Calculated properties

| Formula | Symmetry | Functional | Shear modulus of elasticity [GPa] | E [GPa] |
|---|---|---|---|---|
| Rb2ZnAlAs2Br | I-4m2 | r2SCAN | 17 | 43 |
| CsAgCuTaTe₄ | Pma2 | r2SCAN | 9 | 21 |
| HfSn₂S₄ | Pbam | r²SCAN+rVV10 | 17 | 40 |
| Hg₃SbO₂F₆ | R3̄m | r²SCAN+rVV10 | 13 | 35 |
| ReTcAlB₂ | Cmcm | r2SCAN | 151 | 387 |
| CsCuO | Cmcm | r²SCAN+U | 7 | 20 |
| Ga₄BiSb₃ | Pmn2₁ | r2SCAN | 32 | 79 |
| Sb₃AsO₆ | P2₁ | r²SCAN+rVV10 | 26 | 60 |
| BaInO | Pmma | r2SCAN | 21 | 56 |
| Heusler Ru₂ZrSn | - | r²SCAN+rVV10 | 118 | 300 |
| LiBiSe₂ | Fd3̄m | r²SCAN+rVV10 | 26 | 64 |
| TiCoB | Cmcm | PBEsol | 141.4 | 349 |
| CaDy₂Ta₂WN₆ | Cmcm | r2SCAN | 177 | 434 |
| Ir4ZnGa2Ge3 | P21212 | r2SCAN | 84 | 219 |
| TlBiHf₂(BO₃)₄ | P1̄ | r2SCAN | 44 | 116 |
| Rb₇GaP₈O₂₄ | P1 | r²SCAN+rVV10 | 12 | 32 |